Calculations on Rh₅Zn₆ in Immm with r²SCAN yield a plasma frequency ωp of 4.91 eV, a r.m.s. Fermi speed of 5.07 ×10⁵ m/s, a resistivity–mean free path product (ρλ) of 11.5 ×10⁻¹⁶ Ω m², a ħω_p,min of 4.31 eV, a maximum plasma frequency of 5.43 eV and a figure of merit ρλ along the optimal transport axis of 9.99 ×10⁻¹⁶ Ω m².
With r²SCAN, we obtain for Ni5Pt2 in C2/c a magnitude of the Ni spin magnetic moment with spin-orbit coupling of 0.86 μ_B, a magnitude of the Pt spin magnetic moment with spin-orbit coupling of 0.35 μ_B and a total spin magnetization with SOC of 4.65 μB per formula unit.
Calculations on Ni₂₀Zn₃B₆ in Fm3̄m with r²SCAN yield an ε2^inter(3 eV) of 12 and an ε2^inter(5 eV) of 6.7.
Calculations on CaPt2InGe in P4/nmm with r²SCAN yield a V/N of 20.2 Å³/atom.
Calculations on Hf₃Co₂Pd in P4/mmm with r²SCAN yield a Pd NQCC (absolute value) of 60.0 MHz and a maximum palladium nuclear quadrupole resonance (NQR) frequency of 18.0 MHz.
Calculations on ZrPt in Cmcm with r²SCAN yield an elastic shear modulus of 58.9 GPa, a Young's modulus E of 159 GPa, a Poisson's ratio (μ) of 0.35, a mass density of 12.4 g/cm3, a hydrostatic bulk modulus of 175 GPa and a universal elastic anisotropy index of 1.5.
With r2SCAN+rVV10, we obtain for La₂CoSb₄ in P4̄m2 an average Bader volume of La of 22.9 Å³, an average Bader volume of Co of 15.3 Å³ and an average Bader volume of Sb of 33.1 Å³.
With r2SCAN+rVV10, we obtain for C12H20AuF6N4Sb in P-1 a minimum hydrogen–carbon bond distance d_min of 1.08 Å, a minimum nitrogen–carbon bond distance d_min of 1.35 Å, a minimum antimony–fluorine bond distance d_min of 1.89 Å and a minimum nitrogen–gold bond distance d_min of 2.01 Å.